Relaxed structures from a DFT study of one impact of a neutral 35 eV Ar atom on amorphous SiO2 with 1.4 free OH per nm²; incident along the normal, on a line that passes 0.34 Å from O 0.6 Å below the top and 1.46 Å from Si 1.2 Å below the top

They can include metastable forms, forms that only their symmetry keeps from distorting, and reference structures, such as a clean host or a free molecule. Many lattices were held, and may come from another functional. Learned potentials proposed many of the starting structures, and made any amorphous part.

A slab after an impact (1 Ar, 16 H, 116 O and 58 Si atoms), relaxed in r2SCAN with the first 38 atoms held:
191
Lattice="11.8639 12.0409 0 -12.2324 12.0409 0 0 0 24" pbc="T T F"
H -5.553 8.504 2
H 6.495 8.504 2
H 1.397 2.37 2.221
H -0.609 11.547 2.235
H 1.212 14.411 2.221
H -6.341 16.294 2.189
H 5.707 16.294 2.189
H -0.793 23.588 2.235
O 0.269 11.59 2.618
O 0.085 23.631 2.618
O 0.771 2.226 2.933
O 0.587 14.267 2.933
O -4.071 15.686 3.092
O 7.977 15.686 3.092
H -1.415 4.226 3.212
H -1.599 16.267 3.212
Si -5.477 8.685 3.449
Si 6.571 8.685 3.449
Si -5.627 15.999 3.436
Si 6.421 15.999 3.436
O -4.856 10.182 3.744
O 7.192 10.182 3.744
Si -11.461 12.805 3.654
Si 0.587 12.805 3.654
H 2.94 4.14 3.884
H 2.756 16.181 3.884
Si -2.604 3.98 4.027
Si -2.789 16.021 4.027
O -4.499 7.546 4.092
O -6.972 8.57 4.086
O 5.076 8.57 4.086
O -6.291 14.709 4.147
O 5.757 14.709 4.147
O -4.683 19.587 4.092
O -9.996 12.446 4.21
O 2.052 12.446 4.21
O -5.744 17.223 4.481
O 6.304 17.223 4.481
O 8.949 12.057 4.661
O -0.362 0.823 4.757
O -2.985 5.369 4.831
O -3.06 12.06 4.819
O -0.531 12.885 4.823
O -2.505 14.656 4.843
O -3.155 17.426 4.811
O -2.338 2.612 4.852
Si -4.39 6.191 5.014
O -8.157 10.815 5.004
Si -4.058 10.788 5.031
O 3.906 10.805 5.004
Si 7.897 10.868 5.048
Si -4.567 18.224 4.998
Si 10.008 13.162 5.234
Si 2.707 4.335 5.315
Si -7.808 9.274 5.294
Si 4.258 9.269 5.317
Si 2.648 16.316 5.341
Si -8.964 12.149 5.438
Si 3.092 12.143 5.425
Si -2.015 13.218 5.4
O 2.505 17.916 5.435
O 2.628 5.928 5.494
O 2.855 8.488 5.623
Si -7.058 14.723 5.588
Si 5.084 14.657 5.63
O 2.658 20.514 5.563
O -7.837 13.299 5.713
O 4.218 13.289 5.702
O -3.154 9.634 5.797
O 8.754 9.755 5.899
O -8.126 15.878 5.899
O -5.331 11.154 5.99
O 6.69 11.457 6.001
O 4.066 15.856 5.978
O 1.538 3.583 6.198
O 1.483 15.535 6.195
Si 2.437 19.165 6.428
Si 2.624 7.155 6.523
O -4.584 6.464 6.603
O -6.911 9.1 6.644
O -4.768 18.481 6.582
O 5.2 9.135 6.655
O 6.304 14.924 6.67
O -5.973 15.264 6.654
O -9.808 11.917 6.817
O 2.26 11.928 6.806
O 10.265 13.118 6.821
O -1.94 13.301 7.016
O -4.756 13.219 7.242
O 0.99 19.067 7.17
O -3.33 15.42 7.271
O -2.926 3.31 7.433
O 1.217 7.031 7.35
Si -2.873 9.647 7.402
Si 8.949 9.629 7.517
Si -5.05 11.684 7.483
O 3.855 7.125 7.612
Si 6.896 11.743 7.596
O 7.793 13.075 7.608
Si -4.785 14.785 7.58
O 3.616 19.103 7.574
Si 7.487 14.661 7.712
Si 1.256 3.356 7.8
O -1.354 10.01 7.827
Si 1.045 15.38 7.773
Si -1.702 2.298 7.872
O -0.547 15.157 7.907
O -0.343 3.158 8.002
Si -7.255 8.287 8.003
Si 4.906 8.305 8.033
O -3.765 10.849 8.021
O -3.385 20.139 8.027
O -1.876 22.289 8.006
Si -4.436 7.068 8.101
O -3.31 8.235 8.053
Si -2.108 14.639 8.08
Si -4.557 19.019 8.089
O 7.712 10.461 8.163
Si -10.274 12.397 8.303
Si 1.819 12.42 8.291
O -10.239 14.044 8.373
O 1.819 14.062 8.4
O 1.464 16.803 8.527
O 1.74 4.722 8.594
O 6.272 7.631 8.601
O -5.859 7.717 8.607
O -6.175 11.547 8.638
O -11.798 11.927 8.646
O 0.294 11.953 8.607
O 5.693 12.136 8.637
Si 0.92 18.353 8.63
Si 1.177 6.262 8.794
O -7.992 9.293 9.028
O 4.291 9.341 9.117
Si -0.624 10.719 9.094
O -5.061 15.132 9.139
O -4.019 5.947 9.206
O -3.119 13.449 9.219
O 7.101 15.042 9.219
O -4.113 17.858 9.154
Si -0.983 22.867 9.233
O 9.762 13.617 9.253
O -0.579 18.321 9.258
O 2.796 11.648 9.352
O -9.278 11.673 9.381
O -0.298 6.16 9.463
O -2.278 15.751 9.508
O 1.677 19.447 9.606
O 0.311 9.579 9.739
O 1.993 7.307 9.776
O -0.117 21.622 9.792
Si -8.547 10.389 10.085
Si 3.611 10.448 10.102
Si -3.138 16.963 10.086
O -1.716 11.317 10.2
Si -5.924 11.784 10.249
O 7.621 11.808 10.343
Si 6.018 12.24 10.276
Si 9.073 12.62 10.345
O 10.23 11.446 10.399
Si -3.045 12.212 10.401
Si -4.37 14.282 10.391
Si 0.949 20.621 10.499
Si 1.273 8.564 10.564
O -4.385 11.243 10.556
O -5.771 13.365 10.641
Si -3.805 5.759 10.827
Si 7.354 14.753 10.801
O -7.226 11.008 10.889
O 4.852 11.242 10.883
Si -0.715 18.312 10.904
Ar 4.92 5.263 11.039
O -9.67 9.56 10.994
O 2.535 9.557 11.017
O 6.037 13.723 11.019
Si -0.634 6.368 11.065
H -5.331 7.369 11.115
O -2.323 17.987 11.065
O -2.256 6.177 11.197
O -4.119 15.956 11.197
O -4.191 4.225 11.341
O 8.623 13.843 11.37
O 0.161 7.765 11.509
O -3.357 13.436 11.491
H -0.184 16.231 11.518
H -4.959 16.367 11.491
O -0.063 19.72 11.465
O -4.814 6.738 11.636
O 0.152 17.134 11.614
O 0.068 5.258 12.018
H -0.404 4.422 12.139
